DFT results

At the DFT (PBEsol) level, CaZrC4 (P-1, triclinic) (+3.6% (001) biaxial strain) shows a D(E_F) of 0.269 states/eV per atom, a total energy per atom referenced to zero strain of 12.96 meV per atom and an avg. in-plane stress (+ = tension) of 4.634 GPa.